Computed values

- the reactant complex of the gas-phase protolysis Cu(Me-amd) + HCOOH → Cu(HCOO) + HMe-amd, singlet; HMe-amd: N,N'-dimethylacetamidine, Me-amd: N,N'-dimethylacetamidinate: ωB97M-V//ωB97X-D3(BJ) (remark: not checked against measurements) enthalpy relative to the separated reactants at 298 K -76.3 kJ/mol
- Ba-substituted polar orthorhombic HfO2 with Ba on 9.38% of cation sites and 4.69% of the O sites vacant to compensate it, zero stress, one Hf29Ba3O61 SQS supercell, coherent switching path through the t-phase: HSE06 on r2SCAN+rVV10 geometries (remark: a more distorted form of the stress-free polar phase is lower; the tetragonal structure is no minimum here, so the path may pass by others) computed band gap (at the transition state) 4.8 eV
- OSiO surface species on an MoSi2(112) slab (tetragonal, Si-terminated): r2SCAN+rVV10//rev-vdW-DF2 (remark: the same calculation in rev-vdW-DF2 missed its lab check; the surface itself rearranges) energy of formation from H2O(g), SiH4(g) and H2(g) -2.76 eV
- Hf0.5Zr0.5O2:Sc (6.25 cat%) in the monoclinic P21/c phase with compensating V_O on 1.56% of sites, +1% biaxial strain relative to the polar phase's (111) plane, lowest-energy orientation for this phase, one Hf15Zr15Sc2O63 SQS cell: DFT (r2SCAN) (remark: not checked against measurements) shortest lattice parameter of the pseudocubic cell 4.949 Å, median of the three pseudocubic lattice parameters 5.108 Å, long-axis lattice parameter of the pseudocubic cell 5.299 Å
- Hf0.5Zr0.5O2 with the tetragonal P42/nmc structure, -3% biaxial strain relative to the polar phase's (001) plane, lowest-energy orientation for this phase, one Hf16Zr16O64 SQS cell: DFT (LDA) (remark: not checked against measurements) average high-frequency dielectric constant ε_∞ 5.41
- CN* → C* + N* on Ni(111): harmonic transition-state theory on optB88-vdW//rev-vdW-DF2 (remark: the same calculation in rev-vdW-DF2 missed its lab check on barriers) decadic logarithm of the forward rate coefficient in s⁻¹ at 200 °C -7.3, decadic logarithm of the forward rate coefficient in s⁻¹ at 300 °C -3.9, decadic logarithm of the forward rate coefficient in s⁻¹ at 400 °C -1.4, log10 of the reverse rate coefficient in s⁻¹ per surface site at 300 °C, for unit coverages of the reacting species 0.9
- aqueous conversion of [Cu(C4H4O6)(H2O)3] (octahedral, doublet, ligand bound by 1 alcohol OH and 2 carboxyl O, protonated at alcohol O and coordinated alcohol O) to [Cu(C4H4O6)(H2O)2] (square pyramidal, doublet, ligand bound by 1 alcohol OH and 2 carboxyl O, protonated at alcohol O and coordinated alcohol O), balanced by liquid water; ligand, in any protonation state: L-tartrate: r2SCAN-D4/SMD//B3LYP-D4 with no outer waters (remark: not checked against measurements) standard Gibbs free energy change at 25 °C 2.8 kJ/mol
- zincblende Si0.5Ge0.5 in F-43m, #216, Tc(Si) defect, ordered alloy, total magnetic moment 1 μB for q = 0 and 0 μB for q = -1: HISS (remark: this method missed its lab check) (0/−) defect level above the top of the valence band 0.69 eV, (0/−) defect level below the bottom of the conduction band 0.67 eV
- SiF3I* decomposition to SiF3* + I* on the Si termination of C49-TiSi2(021) in the a < c < b cell setting: RPBE//rev-vdW-DF2 E_a,app (from the gas-phase reactant) 0.75 eV
- O_Se in free-standing monolayer 2H-WSe2 under 2% biaxial compressive strain: r2SCAN+rVV10 (remark: a lower bound, as the guest's own compounds aren't counted; not checked against measurements) neutral-state formation energy, W-rich, relative to O2 gas for O -2.91 eV, neutral-state formation energy, Se-rich, relative to O2 gas for O -2.11 eV
- tetragonal CuAl2 in I4/mcm, #140, Ge(Al) defect: DFT (r2SCAN) Ge Bader charge -0.64 e, μ(Ge) 0.0 μ_B, trace of the relaxation volume tensor 1.4 Å³, minimum Ge-Cu distance 2.57 Å, minimum Ge-Al distance 2.60 Å
- H2 adsorbed on Si(100)-(2×1), with one F on each dimer atom, coverage 0.85 per nm², intact: ωB97M-V//r2SCAN+rVV10 (remark: not checked against measurements) adsorption energy (negative if bound) -0.11 eV
- Fe + Br⁺ dissociation channel of gas-phase FeBr⁺: ωB97M-V//ωB97X-D3(BJ) (remark: not checked against measurements; includes a large, rough spin-orbit shift) energy change on dissociation at 0 K 6.66 eV
- two-atom system of uncharged S and Y in free space, lowest-energy electronic solution found, classical scattering integral over the repulsive part of the pair potential, energy as E_CM: scalar-relativistic r2SCAN (remark: not checked against measurements) elastic momentum-transfer cross section Q_m at 100 eV 4.02 Å², elastic momentum-transfer cross section Q_m at 300 eV 2.40 Å², elastic momentum-transfer cross section Q_m at 1000 eV 1.15 Å², elastic momentum-transfer cross section Q_m at 3000 eV 0.549 Å²
- TaSi2 thermal ALD with alternating TaBr5 and SiH3Cl pulses, TaBr5 first, on Si-terminated TaSi2(10-12), doses: 10 Pa for 2 s then 100 Pa for 10 s, with 5 s purges: a mean-field microkinetic model on rev-vdW-DF2 (worse than guessing on published processes) (remark: this model missed its lab check; some by-products' volatility is assumed; saturation is unsure, as dense layers rebuild the surface; self-limited growth; the amount may depend on the film's assumed reach) net Si loading per cycle at T = 400 °C 2.1 atoms/nm², net Ta loading per cycle at T = 400 °C 1.0 atoms/nm²
- two-atom system of uncharged Xe and Tl in free space, lowest state found, E_int/V_nn, with V_nn the nuclear repulsion energy: scalar-relativistic r2SCAN (remark: not checked against measurements; lacks spin-orbit coupling, which matters here) V(r)/[Z₁Z₂e²/(4πε₀r)] at a separation of 1.2 Å 0.00311, V(r)/[Z₁Z₂e²/(4πε₀r)] at a separation of 1.3 Å 0.00227, V(r)/[Z₁Z₂e²/(4πε₀r)] at a separation of 1.4 Å 0.00167, V(r)/[Z₁Z₂e²/(4πε₀r)] at a separation of 1.5 Å 0.00125, V(r)/[Z₁Z₂e²/(4πε₀r)] at a separation of 1.6 Å 0.000934, V(r)/[Z₁Z₂e²/(4πε₀r)] at a separation of 1.8 Å 0.000532
- hydroxyl-covered (0001) facet of hexagonal-phase La2O3 (10.0 OH/nm²), band of the O-H stretch of weakly hydrogen-bonded OH bonded to three La (one mode per cell), cell area 1.2 nm²: DFT (PBEsol) (remark: not checked against measurements; one of several forms of this termination; rough, from few k-points) in-plane IR intensity per cell (x + y) 61 km/mol
- SiOCH model surface of methylated a-SiO2 (2.8 Si-CH3/nm², 1.4 OH/nm²), reaction CF3COOH → C2HO2F3(CH3)* (in which the surface's Si-C bond parts, with what it took from the surface in brackets), 1.45 nm² supercell: rev-vdW-DF2//r2SCAN+rVV10 (remark: r2SCAN+rVV10 missed its lab check on barriers; one patch of a glass that a learned potential made; the slab may have a lower form) activation barrier from the adsorbed state 2.70 eV, E_TS relative to the separated reactants 1.94 eV
- reactant complex of the gas-phase reaction Zr(N(CH3)2)4 + Si(NH2)4 → Zr(NHSi(NH2)3)(N(CH3)2)3 + HN(CH3)2, singlet; second reactant: a molecular model of an amino group; surface modeled: silicon nitride: ωB97M-V//ωB97X-D3(BJ) (remark: not checked against measurements) enthalpy relative to the separated reactants at 298 K -73.3 kJ/mol
- Al2O3, recoil event initiated on the aluminum sublattice, corundum structure, PKA coordinated by 6 O, 190-atom supercell at 0 K, recoil direction [1 -0.81 -0.19 -0.49], 39° from the direction to a bonded neighbor, impact parameter 0.7 Å with the Al atom 3.1 Å ahead, single trajectory, PKA energy 56.3 eV: HSE06 on r2SCAN geometries (remark: not checked against measurements) highest potential energy of any trajectory frame, referenced to the ideal crystal 37.85 eV
- the Σ9 (111)/(-1-15)[1-10] asymmetric tilt grain boundary in fcc Ir: RPBE (remark: the same calculation in r2SCAN missed its lab check) specific grain boundary energy 1.362 J m-2
- amorphous In-Ga-Zn oxide (In:Ga:Zn = 2:1:2), Zn atom (bonded to 4 O; 2.29 Å from the defect) at an O vacancy (charge +2; the missing O was bonded to 1 Ga and 3 Zn; nearest metals Ga at 2.1 Å, Zn at 2.2 Å, Zn at 2.3 Å, Zn at 2.7 Å and Zn at 3.2 Å): DFT (r2SCAN) (remark: not checked against measurements; a learned potential made the glass; includes a lasting rearrangement of the glass; without the cell's charged background, about 0.2 eV higher per unit of positive charge; with the core hole its sign may differ) initial-state chemical shift of the Zn 1s binding energy from its mean in the defect-free film 0.33 eV, initial-state zinc 1s core-electron binding energy minus that of the same atom without the defect 0.38 eV
- gamma2′-AuCd, J ∥ [100] on (010), single crystal, Fuchs-Sondheimer-type diffuse surfaces with p = 0: r2SCAN + a Boltzmann size-effect model (remark: not checked against measurements; its bulk resistivity comes from a calculation that missed its lab check) thin-film resistivity at 295 K and 5 nm thickness 16.2 micro-ohm cm, thin-film resistivity at 295 K and 10 nm thickness 11.5 micro-ohm cm, thin-film resistivity at 295 K and 20 nm thickness 9.08 micro-ohm cm
- Y-doped, O-deficient tetragonal HfO2 (P42/nmc) with Y on 12.5% of cation sites and compensating vacancies on 3.12% of O sites, stress-free, Hf28Y4O62 SQS supercell, one configuration: DFT (PBEsol) (remark: not checked against measurements; the tetragonal cell is distorted, and is tetragonal only on average; the cell is held, and may deform if free) average high-frequency dielectric constant ε_∞ 5.02
- (Zn, Ta) co-doped layered hexagonal GaN with 16.7% Zn and 8.33% Ta on the cation sites, layers held flat, stress-free, Ga36Zn8Ta4N48 SQS supercell, one configuration: DFT (PBEsol) (remark: not checked against measurements) energy difference from the wurtzite phase, E − E_wurtzite 352.1 meV per formula unit
- Sr-site-substituted SrTiO3 in the perovskite structure (1 Ba per 4 f.u.), (001) film clamped to the lattice of SrRuO3, space group Pm, pseudocubic axes a ≤ b: r2SCAN+rVV10 (remark: not checked against measurements; for one orientation of the dopants) unit-cell edge length a 3.910 Å, lattice parameter b 3.910 Å, cell length c 3.942 Å, V_f.u. 60.25 Å³, average cation–anion–cation bond angle between linked octahedra 176.0 deg
- scission of NH2* into NH* and H* on γ-TiAl(110) terminated by Al: RPBE//rev-vdW-DF2 (remark: not checked against measurements) ΔE_rxn (species adsorbed separately) -0.31 eV
- gas-phase reaction SeH(iPr) → Se + C3H8: PBE0-D3(BJ) (remark: not checked against measurements) reaction enthalpy change, ΔH_rxn (298 K) 166.4 kJ/mol, molar reaction entropy Δ_rS_m at 298 K and 1 bar 113 J/(mol K)
- aqueous [Al(HP2O7)(OH)(H2O)3]⁻, octahedral, singlet, ligand bound by 2 phosphoryl O, protonated at phosphoryl O; ligand, in any protonation state: pyrophosphate: B3LYP-D4/C-PCM with no outer waters length of the O–H bond to the most positive H atom 0.972 Å, ZPE correction 349.8 kJ/mol, CN_Al 6
- gas-phase dissociation ScCl3(SMe2) → ScCl2(SMe2) + Cl: PBE0-D3(BJ)//ωB97X-D3(BJ) (remark: not checked against measurements) bond dissociation energy D_0 5.29 eV
- interstitial Cl in a stack of orthorhombic Hf0.5Zr0.5O2 between TiN(111) electrodes with 5.6 more O per nm², 1.5 Å from the terminating plane of the electrode at interface 1, density per area 6.3×10¹³ cm⁻²: hybrid DFT (HSE06) (remark: one site in one model; the defect moves or rebonds away from this site; run without spin; not checked against measurements) ΔE_f at the gate-electrode Fermi level, Cl2 molecules as reference 0.11 eV
- Gd-substituted polar orthorhombic Hf0.5Zr0.5O2 with Gd on 6.25% of cation sites and 1.56% of the O sites vacant to compensate it, (001) epitaxial film, -1% biaxial strain, alloy modeled by one Hf15Zr15Gd2O63 SQS: DFT (LDA) (remark: not checked against measurements; 4f levels left out) computed band gap (counting any defect levels) 3.3 eV